Crystal	Space group	Method	Result
tetragonal Sr2MgAu7	P-4m2	r²SCAN	first-neighbor distance r(Au–Au) 2.71 angstrom; dNN(Mg–Au) 2.81 angstrom; dNN(Sr–Au) 3.18 angstrom
rhombohedral Zr2CoAl3	R-3m	r²SCAN	dNN(Co–Al) 2.59 angstrom; dNN(Zr–Al) 3.01 angstrom
orthorhombic Rh8SnGe2	Immm	r²SCAN	dNN(Rh–Ge) 2.50 angstrom; first-neighbor distance r(Rh–Rh) 2.65 angstrom; dNN(Rh–Sn) 2.70 angstrom
cubic Tl4CaMn3F12	Im-3m	r2SCAN+U	dNN(Mn–F) 2.08 angstrom; dNN(Ca–F) 2.21 angstrom; dNN(Tl–F) 3.04 angstrom
monoclinic CePuBr5	P2_1/m	r2SCAN+rVV10	dNN(Ce–Br) 2.95 angstrom; dNN(Pu–Br) 3.01 angstrom
tetragonal Nb3IrPt2	P4/mmm	r²SCAN	dNN(Nb–Ir) 2.78 angstrom; first-neighbor distance r(Nb–Nb) 2.82 angstrom; first-neighbor distance r(Pt–Pt) 2.82 angstrom
monoclinic C10H10ClNO4	P2_1/m	r2SCAN+rVV10	dNN(H–N) 1.02 angstrom; dNN(C–H) 1.08 angstrom; dNN(H–O) 1.19 angstrom; dNN(C–O) 1.25 angstrom; first-neighbor distance r(C–C) 1.34 angstrom; dNN(C–Cl) 1.74 angstrom
rhombohedral K3U3GeS8	R-3m	r2SCAN+rVV10	dNN(U–S) 2.73 angstrom; dNN(Ge–S) 2.74 angstrom; dNN(K–S) 3.16 angstrom
tetragonal Y5Pd2Ga	I4/mcm	r²SCAN	first-neighbor distance r(Pd–Pd) 2.89 angstrom; dNN(Y–Pd) 2.97 angstrom; dNN(Y–Ga) 3.23 angstrom
tetragonal Ag2FeGeS4	I-4	r²SCAN	dNN(Ge–S) 2.24 angstrom; dNN(Fe–S) 2.31 angstrom; dNN(Ag–S) 2.54 angstrom
hexagonal Mg2MnNi3	P6_3/mmc	r²SCAN	first-neighbor distance r(Ni–Ni) 2.36 angstrom; dNN(Mn–Ni) 2.44 angstrom; dNN(Mg–Ni) 2.81 angstrom
monoclinic Rb6AgCl5	C2/m	r2SCAN+rVV10	dNN(Rb–Cl) 3.20 angstrom; dNN(Rb–Ag) 3.44 angstrom
tetragonal Sr2Pt4Si2As	I-4m2	r²SCAN	dNN(Pt–Si) 2.32 angstrom; dNN(Pt–As) 2.47 angstrom; dNN(Sr–Pt) 3.18 angstrom
trigonal TlHgPuCl6	P-31c	r2SCAN+U	dNN(Hg–Cl) 2.69 angstrom; dNN(Pu–Cl) 2.74 angstrom; dNN(Tl–Cl) 3.21 angstrom
cubic K4U3NpO12	Im-3m	r2SCAN+U	dNN(Np–O) 2.15 angstrom; dNN(U–O) 2.15 angstrom; dNN(K–O) 3.04 angstrom
cubic ZrPd3	Pm-3m	r²SCAN	dNN(Zr–Pd) 2.83 angstrom